Task: estimate the r²SCAN result for ZrO$_2$ covered by HfPt (remark: a learned potential made the glass).
Answer: vacuum work function of the electrode cleaved from the insulator 3.719 eV and rigid work of separation 4.070 J/m²